formula & case & method & remark & result \\
\hline
bare (110) face of tungsten & reaction Al(iBu)3 → Al(iBu)2* + iBu* (Al(iBu)3 = triisobutylaluminium) at a full inhibitor layer of (dimethylamino)trimethylsilane (bound by SiMe3(NMe2) → SiC5H14N* + ½ H2; 2.0 per nm²), less one molecule per cell,, 1.48 nm² cell & r²SCAN+rVV10 & not checked against measurements & reaction energy (from the separated reactants to the adsorbed products) -2.11 eV \\
a-HfO$_{2}$ with an OH site density of 6.7 sites/nm² & reaction GaCl3 → GaCl2* + Cl* at a full inhibitor layer of aniline (bound by aniline + OH* → C6H6N* + H2O; 4.2 per nm²), 1.19 nm² cell & optB88-vdW//r²SCAN+rVV10 & not checked against measurements; one patch of a glass that a learned potential made & reaction energy (from the separated reactants to the adsorbed products) -0.22 eV \\
Cu(100), with half a layer of Cl in fourfold hollows (c(2×2)) & reaction MoO2Cl2 → MoO2Cl2 (which only trades Cl with the surface, and is left with no bond to it), 1.01 nm² cell & rev-vdW-DF2//r²SCAN+rVV10 & not checked against measurements; a product has no bond to the surface, and might desorb & reaction energy (from the separated reactants to the adsorbed products) -0.34 eV \\
GaN(0001) with θ(OH) = 0.75 and θ(H$_{2}$O) = 0.25 per top-layer Ga atom & reaction O-H* + MoCl5 → O-MoCl4* + HCl, 1.05 nm² cell & ωB97M-V//r²SCAN+rVV10 & not checked against measurements; other bonds change too; the polar slab has an unscreened field; the slab has a lower form & reaction energy (from the separated reactants to the adsorbed products) -1.27 eV; reaction energy (from the separated reactants to the separated products) -1.09 eV; desorption energy of the gaseous product 0.19 eV \\